Calculated properties

Q: What does HSEsol give for TiTaCN (P31m) (on the lattice of VTaCN)?
A: The calculated energy band gap is 0.00 eV.

Task: estimate the r²SCAN result for Mg2Si (Fm-3m) (at 1.5 GPa).
Answer: calculated energy band gap 0.42 eV
In the lab, Mg2Si (antifluorite, Fm-3m) at ambient pressure shows a band gap of 0.77 eV (0 K).

Task: estimate the LDA result for CrGa2S4 (P-3m1) (-0.75% biaxial strain in the (0001) plane).
Answer: calculated energy band gap 0.00 eV

Q: What does TM give for ordered In₀.₈Al₀.₂As₀.₆Sb₀.₄ (R3m) (+1.5% (0001) biaxial strain, out-of-plane dimension fixed)?
A: The calculated energy band gap is 0.00 eV.

Task: estimate the HSE06 result for HfAg₂ (P4/nmm) (at p = 2.5 GPa).
Answer: calculated energy band gap 0.00 eV

Q: What does sX-LDA give for WMo₂Cr (F-43m) (-1.5% equibiaxial strain in (001))?
A: The calculated energy band gap is 0.00 eV.

Task: estimate the WC result for NbMn₄Cd (F-43m).
Answer: calculated energy band gap 0.00 eV

Q: What does HSE06 give for TiB (I4₁/amd)?
A: The calculated energy band gap is 0.00 eV.
As measured, TiB (Pnma) has a band gap of 0 eV (a metal, no gap).